First-principles data

| Formula | Symmetry | System | Functional | Remark | Result |
|---|---|---|---|---|---|
| monoclinic HfO2 | P21/c | Ba on Hf's site next to F on O's site, on the O site with 3 Hf neighbours at a mean 2.08 Å, net spin 1 μB at charge -2 and 0 μB at charge -3 | r2SCAN + one-dimensional multiphonon theory with HSE06 coupling | it has rearranged away from the named sites; one charge is never the lowest (negative U); one charge would lose its carrier to a band; such values missed their lab check badly, and real capture can be far faster | σn (direct multiphonon, 300 K, q = -2) 1.5e-22 cm² |
| Rh adatom on Os(0001) | - | - | PBEsol | the same calculation in r2SCAN+rVV10 missed its lab check on metal adatoms | atomic adsorption energy with respect to the isolated atom (negative means binding) -6.136 eV |